First-principles data

According to transition-state theory on optB88-vdW//r2SCAN+rVV10, the reaction RuCp2 → C10H9Ru* + H* (by C-H scission, with the H going to the surface's N; RuCp2 = bis(cyclopentadienyl)ruthenium) at a full inhibitor layer of bis(dimethylamino)dimethylsilane (bound by SiMe2(NMe2)2 → SiC4H12N* + C2H6N*; 1.1 per nm²) on bare TiN(100) slab (1.78 nm² supercell, gas pressure 10 Pa) (remark: not checked against measurements; its electronic state is in doubt; the product can fall back, so it assumes a further step that takes 1 s; with estimated vibrations) has a base-10 logarithm of the per-site net rate in s⁻¹ at 150 °C, assuming no competing reactions of -18.2, a base-10 logarithm of the per-site net rate in s⁻¹ at 250 °C, assuming no competing reactions of -17.1 and a base-10 logarithm of the per-site net rate in s⁻¹ at 350 °C, assuming no competing reactions of -16.3.
At the transition-state theory on HSE06-D3(BJ)//r2SCAN+rVV10 level, the reaction O-H* + Mo(PhEt)2 → O-Mo(PhEt)(PhEt·H)* (Mo(PhEt)2 = bis(ethylbenzene)molybdenum) on amorphous Al₂O₃ surface bearing 7.2 OH groups per nm² (2.22 nm² supercell, gas pressure 10 Pa) (remark: r2SCAN+rVV10 missed its lab check on sticking probabilities; a lower path may exist; one patch of a glass that a learned potential made; other bonds change too; the product can fall back, so it assumes a further step that takes 1 s; the slab has a lower form) shows a base-10 logarithm of the per-site net rate in s⁻¹ at 150 °C, assuming no competing reactions of -6.7, a base-10 logarithm of the per-site net rate in s⁻¹ at 250 °C, assuming no competing reactions of -8.0, a base-10 logarithm of the per-site net rate in s⁻¹ at 350 °C, assuming no competing reactions of -9.3 and a base-10 logarithm of the per-site net rate in s⁻¹ at 450 °C, assuming no competing reactions of -10.2.
According to transition-state theory on optB88-vdW//r2SCAN+rVV10, the reaction [C5H7O2]* + RuO4 → [C5H7O2]O2RuO2* at a full inhibitor layer of acetylacetone (enol) (bound by Hacac + NH2* → C5H7O2* + NH3; 3.4 per nm²), less one molecule per cell, on NH₂/NH-terminated amorphous Si₃N₄ (4.3 NH₂/nm², 4.3 NH/nm²) (1.16 nm² supercell, gas pressure 10 Pa) (remark: not checked against measurements; an unconfirmed saddle; its edge-sharing tetrahedra may be unusually reactive; one patch of a glass that a learned potential made; the product can fall back, so it assumes a further step that takes 1 s; the slab has a lower form; with estimated vibrations) has a base-10 logarithm of the per-site net rate in s⁻¹ at 150 °C, assuming no competing reactions of 3.7, a base-10 logarithm of the per-site net rate in s⁻¹ at 250 °C, assuming no competing reactions of 1.9 and a base-10 logarithm of the per-site net rate in s⁻¹ at 350 °C, assuming no competing reactions of -0.5.
At the transition-state theory on optB88-vdW//r2SCAN+rVV10 level, the reaction O-H* + RuO4 → O-RuO3(OH)* at a full inhibitor layer of butyltrihydroxysilane (bound by Si(nBu)(OH)3 + H* → SiC4H11O2* + H2O; 2.8 per nm²) on amorphous SiO2 with 4.1 OH per nm² (1.45 nm² cell, gas at 10 Pa) (remark: not checked against measurements; one patch of a glass that a learned potential made; the product can fall back, so it assumes a further step that takes 1 s; the slab has a lower form; with estimated vibrations) shows a base-10 logarithm of the per-site net rate in s⁻¹ at 150 °C, assuming no competing reactions of -22.4, a base-10 logarithm of the per-site net rate in s⁻¹ at 250 °C, assuming no competing reactions of -20.4 and a base-10 logarithm of the per-site net rate in s⁻¹ at 350 °C, assuming no competing reactions of -19.1.
At the transition-state theory on optB88-vdW//r2SCAN+rVV10 level, the reaction O-[C5H13O2Si]* + HfCp2Me2 → O-Hf(C5H5)2Me* + [C5H13O2Si]Me* (HfCp2Me2 = bis(cyclopentadienyl)dimethylhafnium) at a full inhibitor layer of trimethoxy(propyl)silane (bound by Si(nPr)(OMe)3 + H* → SiC5H13O2* + CH4O; 2.5 per nm²), less one molecule per cell, on amorphous HfO₂ surface bearing 6.7 OH groups per nm² (1.19 nm² supercell, gas pressure 10 Pa) (remark: not checked against measurements; an unconfirmed saddle; one patch of a glass that a learned potential made; the product can fall back, so it assumes a further step that takes 1 s; with estimated vibrations) shows a base-10 logarithm of the per-site net rate in s⁻¹ at 150 °C, assuming no competing reactions of -16.1, a base-10 logarithm of the per-site net rate in s⁻¹ at 250 °C, assuming no competing reactions of -13.2 and a base-10 logarithm of the per-site net rate in s⁻¹ at 350 °C, assuming no competing reactions of -11.6.
According to transition-state theory on r2SCAN+rVV10, the reaction [C2H5O]* + Hf(OtBu)4 → OtBu* + [C2H5O]Hf(OtBu)3 (Hf(OtBu)4 = tetrakis(tert-butoxo)hafnium) at a full inhibitor layer of ethanol (bound by EtOH → C2H5O* + ½ H2; 6.7 per nm²) on clean W(110) (1.48 nm² supercell, gas pressure 10 Pa) (remark: not checked against measurements; from a constrained structure, not a true saddle; the final products' energy is unknown; with estimated vibrations) has a base-10 logarithm of the per-site net rate in s⁻¹ at 150 °C, assuming no competing reactions of -59.8, a base-10 logarithm of the per-site net rate in s⁻¹ at 250 °C, assuming no competing reactions of -49.8 and a base-10 logarithm of the per-site net rate in s⁻¹ at 350 °C, assuming no competing reactions of -43.0.
According to transition-state theory on r2SCAN+rVV10, the reaction Hf(NEtMe)4 → C12H31HfN4* + H* (by C-H scission; Hf(NEtMe)4 = tetrakis(ethylmethylamido)hafnium) at a full inhibitor layer of bis(dimethylamino)dimethylsilane (bound by SiMe2(NMe2)2 → SiC6H17N2* + ½ H2; 1.9 per nm²), less one molecule per cell, on clean Ru(0001) (1.57 nm² supercell, gas pressure 10 Pa) (remark: not checked against measurements; assumes that the H is carried off; with estimated vibrations) has a base-10 logarithm of the per-site net rate in s⁻¹ at 150 °C, assuming no competing reactions of 1.6, a base-10 logarithm of the per-site net rate in s⁻¹ at 250 °C, assuming no competing reactions of 0.0 and a base-10 logarithm of the per-site net rate in s⁻¹ at 350 °C, assuming no competing reactions of -1.1.